Calculated properties

crystal & space group & functional & B0 [GPa] & lab value \\
\hline
orthorhombic Ca₃Ag₂Sn₃ & No. 63 & DFT (r2SCAN) & 51 & - \\
rhombohedral ordered Mg₀.₂Cd₀.₈Te & No. 160 & r2SCAN+rVV10 & 42 & - \\
orthorhombic ordered Mg₂.₅Zn₂.₅Pd & No. 71 & DFT (r2SCAN) & 75 & - \\
SrCa2Ge4 & Immm & DFT (r2SCAN) & 48 & - \\
ternary skutterudite Ge₃Ir₂S₃ & No. 148 & DFT (r2SCAN) & 134 & - \\
orthorhombic SrSc₂S₄ & No. 62 & DFT (r2SCAN) & 75 & - \\
cubic Y₁₂Cu₆Al & No. 204 & DFT (r2SCAN) & 58 & - \\
rhombohedral Sc₄CoRh₂Zn & No. 166 & DFT (r2SCAN) & 116 & - \\
AlB2-type ThSi₂ & - & DFT (r2SCAN) & 114 & - \\
Y2Ni2SiC & Immm & DFT (r2SCAN) & 128 & - \\
orthorhombic perovskite CdTiO₃ & No. 62 & DFT (r2SCAN) & 211 & bulk modulus 212 GPa (perovskite, isotropic aggregate) \\
MgPtSi2 & P21/m & DFT (r2SCAN) & 119 & - \\